DFT results

compound & symmetry & method & result \\
\hline
ScTe4 & P4/mcc & r2SCAN+rVV10 & nearest neighbours (Te–Te) 2.86 Å; nearest neighbours (Sc–Te) 3.03 Å \\
YFe$_6$As$_4$ & P$\bar{6}$m2, hexagonal & r2SCAN & nearest neighbours (Fe–As) 2.39 Å; nearest neighbours (Fe–Fe) 2.50 Å; nearest neighbours (Y–As) 2.91 Å \\
BiHgCl$_3$ & P$\bar{1}$, triclinic & r2SCAN+rVV10 & nearest neighbours (Hg–Cl) 2.63 Å; nearest neighbours (Bi–Cl) 2.64 Å \\
Mg$_2$NiTa$_2$O$_8$ & C2/c, monoclinic & r2SCAN+U & nearest neighbours (Ta–O) 1.83 Å; nearest neighbours (Mg–O) 1.97 Å; nearest neighbours (Ni–O) 2.05 Å \\
RbSrMnO4 & P212121 & r2SCAN+U & nearest neighbours (Mn–O) 1.68 Å; nearest neighbours (Sr–O) 2.56 Å; nearest neighbours (Rb–O) 2.73 Å \\
RbAgH$_2$ & I$\bar{4}$2d, tetragonal & r2SCAN & nearest neighbours (Ag–H) 1.85 Å; nearest neighbours (Rb–H) 3.02 Å \\
Hf$_2$Co$_2$In & Immm, orthorhombic & r2SCAN & nearest neighbours (Co–Co) 2.18 Å; nearest neighbours (Co–In) 2.63 Å; nearest neighbours (Hf–Co) 2.70 Å \\
Ba$_2$AuSn & P4/mmm, tetragonal & r2SCAN & nearest neighbours (Ba–Au) 3.50 Å; nearest neighbours (Ba–Sn) 3.64 Å \\
TlCuFeF6 & C2 & r2SCAN+U & nearest neighbours (Fe–F) 1.90 Å; nearest neighbours (Cu–F) 1.93 Å; nearest neighbours (Tl–F) 2.73 Å \\
Mg3PtIn & Pmmn & r2SCAN & nearest neighbours (Mg–Pt) 2.65 Å; nearest neighbours (Pt–In) 2.68 Å \\
BiInRuO$_6$ & P$\bar{3}$1c, trigonal & r2SCAN & nearest neighbours (Ru–O) 1.94 Å; nearest neighbours (In–O) 2.14 Å; nearest neighbours (Bi–O) 2.29 Å \\
Ti$_2$NbCo & P4/mmm, tetragonal & r2SCAN & nearest neighbours (Ti–Co) 2.58 Å; nearest neighbours (Ti–Nb) 2.91 Å \\
CsAlS3 & Cc & r2SCAN+rVV10 & nearest neighbours (S–S) 2.12 Å; nearest neighbours (Al–S) 2.23 Å; nearest neighbours (Cs–S) 3.50 Å \\
AcScMoO$_6$ & P312, trigonal & r2SCAN & nearest neighbours (Mo–O) 1.92 Å; nearest neighbours (Sc–O) 2.08 Å; nearest neighbours (Ac–O) 2.54 Å \\
Ag$_2$PbInCl$_8$ & P2/m, monoclinic & r2SCAN+rVV10 & nearest neighbours (In–Cl) 2.51 Å; nearest neighbours (Ag–Cl) 2.57 Å; nearest neighbours (Pb–Cl) 2.80 Å \\
In2RhS4 & Imma & r2SCAN & nearest neighbours (Rh–S) 2.40 Å; nearest neighbours (In–S) 2.54 Å \\
FrTlTe$_2$ & I4/mcm, tetragonal & r2SCAN+rVV10 & nearest neighbours (Tl–Te) 2.90 Å; nearest neighbours (Fr–Fr) 3.86 Å \\
MgAg$_2$ZnGa & P3m1, trigonal & r2SCAN & nearest neighbours (Ag–Ga) 2.55 Å; nearest neighbours (Ag–Zn) 2.56 Å; nearest neighbours (Mg–Ag) 2.70 Å \\
C$_{10}$H$_6$Ag$_2$N$_{10}$O$_6$ & C2/c, monoclinic & r2SCAN+rVV10 & nearest neighbours (C–H) 1.08 Å; nearest neighbours (O–N) 1.24 Å; nearest neighbours (N–N) 1.30 Å; nearest neighbours (C–N) 1.33 Å; nearest neighbours (Ag–N) 2.23 Å \\
NbOCl3 & P42/mnm & r2SCAN+rVV10 & nearest neighbours (Nb–O) 1.91 Å; nearest neighbours (Nb–Cl) 2.28 Å \\
Y4Cu2ZnAl & R-3m & r2SCAN & nearest neighbours (Y–Zn) 3.01 Å; nearest neighbours (Y–Cu) 3.02 Å; nearest neighbours (Y–Al) 3.09 Å \\
strontium tetrafluoroborate & C2/m, monoclinic & r2SCAN & nearest neighbours (B–F) 1.39 Å; nearest neighbours (Sr–F) 2.51 Å \\
LiTl$_3$V$_2$Cl$_9$ & C2/m, monoclinic & r2SCAN+U & nearest neighbours (V–Cl) 2.38 Å; nearest neighbours (Li–Cl) 2.52 Å; nearest neighbours (Tl–Cl) 3.37 Å \\
SrLaAgZn & F$\bar{4}$3m, cubic & r2SCAN & nearest neighbours (La–Ag) 3.31 Å; nearest neighbours (Sr–Ag) 3.31 Å; nearest neighbours (Sr–Zn) 3.31 Å \\